First-principles data

crystal  symmetry  case  method  remark  result
Ge(111) with a full layer of H, one on each top Ge atom  -  etch step (*Ge)3GeCl + HF(g) → (*Ge)2GeClF + *GeH (HF breaking the Ge-Ge back bond), 1.25 nm² cell  rev-vdW-DF2//r2SCAN+rVV10  r2SCAN+rVV10 missed its lab check on barriers  barrier height measured from the adsorbed state 2.11 eV; ETS − E_separated reactants 1.82 eV; barrier height for the reverse reaction 1.24 eV
isolated N adatom on Mo(100)  -  -  DFT (PBEsol)  probably depends on the cell's size  d_min(adatom–Mo) at the saddle point of the lowest-energy hopping path 1.87 angstrom; perpendicular height at the transition state for the most favourable hop, referenced to the clean surface's highest atom 1.21 angstrom; Bader charge in the transition state (TS) of the easiest hop -1.09 e; magnitude of the adatom's Hirshfeld magnetic moment (spin only) at the easiest hop's transition state 0.00 μB
ordered Hf0.5Zr0.5O2  Pc, no. 7  point defect N_O, on the O site with 2 Hf + 1 Zr neighbours at a mean 2.11 Å, net spin 1 μB at charge +2 and 0 μB at charge +1, in a metastable form at charge +1  HSE06 hybrid DFT  such energies were too low in their lab check  vertical photoluminescence energy for electron capture at charge +2 2.23 eV; Franck-Condon photoionization energy for electron release from charge +1 4.71 eV
shorted capacitor of polar (Pca21) Hf0.5Zr0.5O2 (001) on Ti-ended TiN(111) and under Al(111)  -  8 cation planes thick, ordered alloy, rock-salt TiN and fcc Al strained to fit the film, abrupt single-domain model, polarization counted from cubic fluorite, polarized away from the top interface  r2SCAN+rVV10  the same calculation in HSE06 missed its lab check; the top electrode is strained by up to 6.9%; an electrode reconstructed; the film became distorted at an interface  EC − EF at the interface that the polarisation points away from 1.30 eV; φBn at the interface where P points from the film into the electrode 0.38 eV; p-type Schottky barrier with polarisation pointing away from the interface 3.25 eV; p-type SBH (polarization into the interface) 4.17 eV